AM05 gives layered perovskite Ti2La2O7 (#4) an orientationally averaged effective hole mass (harmonic average) of 2.237 m_e.

r²SCAN predicts that MgLi2GeTe4 (#82) has an orientationally averaged effective hole mass (harmonic average) of 0.435 m_e.

r²SCAN predicts that Al2AuCuS4 (#82) (at 2 GPa) has an orientationally averaged effective hole mass (harmonic average) of 0.990 m_e.

LDA gives Au2GeSe3 (#36) (+1.5% biaxial strain in the (100) plane, other dimensions held) an orientationally averaged effective hole mass (harmonic average) of 0.886 m_e.

r²SCAN predicts that Hg2ZnMg3S4Se2 (#1) has an orientationally averaged effective hole mass (harmonic average) of 0.516 m_e.

r²SCAN predicts that Pb6SiSe8 (#216) (remark: doubtful) has an orientationally averaged effective hole mass (harmonic average) of 0.812 m_e.

MS2 gives wurtzite AlN (+3% shear strain between [1-100] and [11-20]) (remark: doubtful: the result may have an error that comes from the set-up or the analysis) an orientationally averaged effective hole mass (harmonic average) of 0.688 m_e.

TASK predicts that Ba2Si3O8 (P21) (remark: doubtful) has an orientationally averaged effective hole mass (harmonic average) of 6.447 m_e.

SCAN gives KMnCl3 (Pm-3m) (at 2 GPa) an orientationally averaged effective hole mass (harmonic average) of 1.241 m_e and a largest atomic spin magnetic moment of 4.337 μ_B. Measurements on KMnCl3 (orthorhombic, Pnma) at ambient pressure find an ordered moment of 3.78 μB (for Mn, 1.4 K).

LDA gives thiogallate-type Al2CdSe4 (+1.6% biaxial strain in the (001) plane, other dimensions held) (remark: doubtful) an orientationally averaged effective hole mass (harmonic average) of 0.398 m_e.

rVV10 predicts that C7H7IO4 (P-1) (remark: doubtful) has an orientationally averaged effective hole mass (harmonic average) of 1.730 m_e.

mTASK predicts that ordered MgSe0.125Te0.875 (#25) (+4.5% uniaxial strain along [010], other dimensions held) has an orientationally averaged effective hole mass (harmonic average) of 0.623 m_e.

rVV10 predicts that C7H8Te (#4) has an orientationally averaged effective hole mass (harmonic average) of 2.179 m_e.

GLLB-SC predicts that a sheet of WMoS3Te (+0.8% biaxial strain in its plane) has an orientationally averaged effective hole mass (harmonic average) of 2.374 m_e.

GGA-PBEsol predicts that magnesite (MgCO3) has an orientationally averaged effective hole mass (harmonic average) of 2.935 m_e.

PBEsol+D3 gives Al3In3P4As2 (#156) (+2% biaxial strain in the (0001) plane) an orientationally averaged effective hole mass (harmonic average) of 0.207 m_e.

MGGAC predicts that lithium niobate-type TiMgO3 (+2.25% uniaxial strain along [1-100]) has an orientationally averaged effective hole mass (harmonic average) of 2.120 m_e.

r²SCAN gives PbZrCa2O6 (#14) (remark: doubtful) an orientationally averaged effective hole mass (harmonic average) of 1.242 m_e.

r²SCAN predicts that Ca2Sr2Sb2Se (#139) (on the lattice of Sr2Ca2Sb2S) has an orientationally averaged effective hole mass (harmonic average) of 0.412 m_e.

r²SCAN gives HfLaNO2 (#51) an orientationally averaged effective hole mass (harmonic average) of 0.637 m_e.

BLYP predicts that NaSrSbCl6 (P312) (on the lattice of NaCaSbCl6) (remark: doubtful) has an orientationally averaged effective hole mass (harmonic average) of 1.317 m_e.

LDA predicts that brookite (TiO2) has an orientationally averaged effective hole mass (harmonic average) of 1.446 m_e. In the lab, TiO2 (anatase, I41/amd) shows a hole mass of 0.8 m_e (298 K).

HLE16 gives monoclinic TaBiBa2O6 (+3% biaxial strain in the (010) plane, other dimensions held) (remark: doubtful) an orientationally averaged effective hole mass (harmonic average) of 0.500 m_e.

rev-vdW-DF2 gives ZrS2 (P63mc) (+1% biaxial strain in the (0001) plane, other dimensions held) an orientationally averaged effective hole mass (harmonic average) of 0.809 m_e, an E(ε) − E(0) of 2.025 meV/atom and a mean in-plane stress σ∥ (positive = tensile) of 1.539 GPa.

r²SCAN gives BiBa4I5 (#71) (+2.25% shear strain between [010] and [001]) an orientationally averaged effective hole mass (harmonic average) of 0.669 m_e, an E(ε) − E(0) of 0.271 meV/atom and a τ_shear of 0.078 GPa.

optB86b-vdW gives CsPbCoH6 (Cm) (remark: doubtful) an orientationally averaged effective hole mass (harmonic average) of 3.059 m_e.

r2SCAN+D4 predicts that C7H8N4Te (#4) (remark: doubtful) has an orientationally averaged effective hole mass (harmonic average) of 4.872 m_e.

GGA-PBEsol predicts that GeSi5 (P2/c) (+3% biaxial strain in the (001) plane, other dimensions held) (remark: doubtful: the gap is so narrow that the bands may be inverted) has an orientationally averaged effective hole mass (harmonic average) of 0.181 m_e.

LDA predicts that SrZrSO6 (P312) (remark: doubtful) has an orientationally averaged effective hole mass (harmonic average) of 3.250 m_e.

GLLB-SC predicts that AlB2N3 (#8) (at 1.5 GPa) (remark: doubtful) has an orientationally averaged effective hole mass (harmonic average) of 1.103 m_e.

GGA-PBEsol predicts that CrRbS2O8 (#147) (remark: doubtful) has an orientationally averaged effective hole mass (harmonic average) of 8.802 m_e.

r2SCAN+D4 predicts that Zn5MgS4Se2 (#156) (at 1 GPa) has an orientationally averaged effective hole mass (harmonic average) of 0.461 m_e.